perovskite NaCoF3 by r2SCAN (remark: not the ground state) => formation energy -2.55 eV per atom